the reaction H2* + F* → HF* + H* on Mo(110) precovered with 10.7 F per nm², 1.12 nm² cell by rev-vdW-DF2 (remark: this method missed its lab check on clean surfaces' barriers; an adsorbed state may be short-lived; the layer rearranges into a higher form than its reference, and a lower one may exist; the layer has a lower arrangement that the search missed) => Ea relative to separately adsorbed reactants 1.05 eV
Ru(C2H5)* + O* -> Ru(CH3CH)* + OH* on Ru (0001) by RPBE//rev-vdW-DF2 => Ea relative to separately adsorbed reactants 1.66 eV
the reaction RhCl(CO)2* + Si* → Rh(CO)2* + SiCl* on Rh(111) precovered with 9.9 Si per nm², 1.01 nm² cell by optB88-vdW//rev-vdW-DF2 (remark: the same calculation in rev-vdW-DF2 missed its lab check on clean surfaces' barriers; a pose with a barely broken bond is lower; an adsorbed state may be short-lived; it may split as it lands; the surface itself rearranges; the path may rise further; only an estimate, as no saddle converged; the top lies below the separated reactants or products) => Ea relative to separately adsorbed reactants -0.09 eV